DFT results

According to PBE, Pb2HfRuO6 [C2/m] has an average Pb-site bond length (12 nearest neighbors) of 2.879 angstrom.